{"compound": "Ba2MgAu", "space_group": "P4/mmm", "system": "(110) surface, 11.4 Å film", "method": "r2SCAN+SOC", "theoretical band gap [eV]": 0.00}
{"compound": "Mo3 S8 Zr1", "space_group": "#187", "system": "W(Mo) defect (site 2 of 2), 1 in 9", "method": "r2SCAN+D3(BJ)", "lattice constant a [Å]": 3.263, "lattice constant c [Å]": 24.62, "mean distance from the doped site to its 6 nearest neighbours [Å]": 2.417, "change in volume per atom [%]": 0.006}
{"compound": "Cd5Zn3S7Se", "space_group": "P3m1", "system": "P substituting for S (site 5 of 7), 1 in 21", "method": "PBEsol", "substitution energy [eV]": 2.25}
{"compound": "Zr4BN2", "space_group": "P21/m", "system": "neutral N vacancy, 28-atom cell, from the pure elements", "method": "SevenNet-0 (machine-learned potential)", "formation energy [eV]": 3.58}
{"compound": "Ag1 Ba1 Sn6", "space_group": "#123", "method": "PBEsol", "density of states within about 0.4 eV of the Fermi level [states/eV per atom]": 0.427}
{"compound": "(110) Au1 Fe2 Pd3 surface", "space_group": "#123", "system": "7.7 Å film", "method": "TASK", "remark": "doubtful", "spin polarisation near the Fermi level [%]": -57.88}
{"compound": "(010) Co1 Si1 Zr2 surface", "space_group": "#26", "system": "5.3 Å film", "method": "HSE06", "work function [eV]": 4.26}
{"compound": "Cu2 Rh1 Se4", "space_group": "#10", "system": "neutral N(i) defect, 28-atom cell", "method": "LDA", "density of states within about 0.4 eV of the Fermi level [states/eV per atom]": 0.382}
{"compound": "La2InGa", "space_group": "P4/mmm", "system": "Zn substituting for Ga, 1 in 8", "method": "LDA", "density of states within about 0.4 eV of the Fermi level [states/eV per atom]": 0.721}
{"compound": "MgHfAs2", "space_group": "R-3m", "system": "(11-20) surface, 11.4 Å film", "method": "PBEsol", "surface energy [J/m2]": 1.15}
{"compound": "Pd9Au2Ag", "space_group": "P4/mmm", "system": "neutral Pd vacancy (site 4 of 4), 24-atom cell", "method": "r2SCAN-L", "density of states within about 0.4 eV of the Fermi level [states/eV per atom]": 1.216}
{"compound": "Hf3Ru2Ir", "space_group": "P4/mmm", "system": "(101) surface, 9.2 Å film", "method": "r²SCAN", "work function [eV]": 3.48}
{"compound": "Ta5Pd", "space_group": "P4/mmm", "method": "SevenNet-0 (machine-learned potential)", "volume [Å³/atom]": 17.8}
{"compound": "(100) Mo1 Ni2 Si2 surface", "space_group": "#127", "system": "16.8 Å film", "method": "LDA", "work function [eV]": 5.41}
{"compound": "S8 Ta2 V1 W1", "space_group": "#44", "system": "neutral Vac(S) defect (site 2 of 4), 24-atom cell", "method": "LDA", "density of states within about 0.4 eV of the Fermi level [states/eV per atom]": 0.541}
{"compound": "(010) Ir1 Rh1 W1 surface", "space_group": "#11", "system": "6.5 Å film", "method": "HSE06", "density of states within about 0.2 eV of the Fermi level [states/eV per atom]": 0.699}
{"compound": "Ga2 Y9 Zn1", "space_group": "#65", "method": "PBEsol", "bulk modulus [GPa]": 49}
{"compound": "Al2In4N4SbP", "space_group": "Cm", "method": "PBEsol", "volume [Å³/atom]": 17.5}
{"compound": "Ag3 Nb2 Pd5 Pt2", "space_group": "#8", "method": "r²SCAN", "formation energy [eV/atom]": -0.29}
{"compound": "Bi2Sn3As6", "space_group": "Cm", "system": "In substituting for Sn (site 1 of 3), 1 in 9", "method": "PBEsol", "lattice constant a [Å]": 7.101, "lattice constant b [Å]": 4.090, "lattice constant c [Å]": 18.72, "mean distance from the doped site to its 6 nearest neighbours [Å]": 2.915, "change in volume per atom [%]": -0.104}
{"compound": "(110) Al2 C1 O1 surface", "space_group": "#122", "system": "7.8 Å film", "method": "LDA", "ionization potential [eV]": 5.09}
{"compound": "Mo1 S1 Se7 W2 Zr1", "space_group": "#6", "method": "r2SCAN+D3(BJ)", "density [g/cm³]": 7.435, "mean distance to the nearest neighbour [Å]": 2.521, "lattice constant a [Å]": 5.870, "lattice constant b [Å]": 3.361, "lattice constant c [Å]": 12.90, "β of the conventional cell [°]": 90.24}
{"compound": "Cu4 Zn3", "space_group": "#148", "system": "Ga(Zn) defect, 1 in 12", "method": "PBEsol", "substitution energy [eV]": -0.13}
{"compound": "(001) ε-FeSi-type NiSi surface", "system": "6.7 Å film", "method": "PBEsol", "density of states within about 0.2 eV of the Fermi level [states/eV per atom]": 0.377}